First-principles data

Calculations on 6H-SiC (P63mc) (started as P63mc) with GFN1-xTB (tight binding) yield an energy relative to the R3m phase of -0.89 meV atom⁻¹. With TPSS, we obtain for BiSb (Fm-3m) an energy relative to the R3m phase of 43.80 meV atom⁻¹. Calculations on SiSn (P6₃mc) (initial symmetry P63mc, configuration 2) with GGA-PBEsol yield an energy relative to the R3m phase of 2.14 meV atom⁻¹. With SevenNet-l3i5 (machine-learned potential), we obtain for bismuth manganese trioxide (P4mm) (remark: doubtful: it includes the strain energy of another functional's geometry) an energy relative to the R3m phase of 30.35 meV atom⁻¹. Calculations on KNbO3 (Pm-3m) with DFT-LDA (remark: doubtful: it includes the strain energy of another functional's geometry) yield an energy relative to the R3m phase of -10.53 meV atom⁻¹. With r²SCAN, we obtain for 6H-ZnS (P63mc) (started as P63mc) an energy relative to the R3m phase of -0.28 meV atom⁻¹. Calculations on MgZnO2 (R-3m) with MACE-MPA-0+D3(BJ) (machine-learned potential) yield an energy relative to the R3m phase of -32.89 meV atom⁻¹. With DFT-LDA, we obtain for boron nitride (Fmm2) (remark: doubtful: it includes the strain energy of another functional's geometry) an energy relative to the R3m phase of 2.38 meV atom⁻¹.